TiCoGe (P31m), Pd substituting for Ge (next to 3 Co and 6 Ti), 1 in 9
functional: HSE
mean density of states in a window of roughly ±0.4 eV centred on E_F: 0.299 states/eV per atom
spin polarization near E_F: 10.17 %
total magnetization of the cell: 12.42 μ_B
largest on-site spin moment: 1.775 μ_B

Pb4SnSe4Te(11-20) (R-3m), film 8.7 angstroms in thickness
functional: vdW-DF2
EA: 4.04 eV

RbKBrI (P4/mmm), Se-on-I substitution, 1 of 8 replaced
functional: DFT-LDA
total magnetization of the cell: 1 μ_B
largest on-site spin moment: 0.803 μ_B

LaCoC2 (Amm2), Rh-on-Co substitution, 1 of 8 replaced
functional: HSE
energy of substitution: -1.01 eV